First-principles data

formula & symmetry & system & functional & remark & result & experimental value \\
\hline
monoclinic AlB$_3$N$_2$P$_2$ & Cm & - & DFT (PBEsol) & - & formation energy from the elements -0.51 eV/atom & - \\
tetragonal NaBaIn$_2$GaP$_4$ & P-42m & - & PET-MAD-S 1.6 (machine-learned potential) & - & max. Γ phonon freq. (computed cell) 401.9 cm-1 & - \\
MnCoS2 & R-3m & (11-20) surface, 6.8 Å film & PET-OMat-S (machine-learned potential) & - & specific surface energy 0.66 J/m² & - \\
BaPbSr2Sn4O12 & P4/mmm & - & DFT (PBEsol) & doubtful & hole effective mass (harmonic mean over directions) 1.089 m_0 & - \\
β-Hg & I4/mmm & (1 0 0) facet, d$_{slab}$ = 13.3 Å & DFT (PBEsol) & - & WF 4.63 eV & Hg (solid, R-3m): work function = 4.46 eV (polycrystal, 173 K, photoemission) \\
rhombohedral ordered In$_{0.5}$Ga$_{0.5}$AlO$_3$ & R3 & neutral missing indium atom (VIn), supercell size: 40 atoms & PBE+D3(BJ) & - & total spin magnetic moment of the cell 3 μB; largest single-site spin moment (m$_{max}$) 0.565 μB & - \\
fcc Pt & - & neutral interstitial hydrogen ($\mathrm{H_{i}}$), 27-atom supercell, elemental reference states & vdW-DF-cx & doubtful: it includes the strain energy of another functional's geometry & formation enthalpy 0.56 eV & - \\
orthorhombic CaPbTi$_2$O$_5$S & Amm2 & - & SevenNet-0 (machine-learned potential) & - & max. Γ phonon freq. (computed cell) 803.4 cm-1 & - \\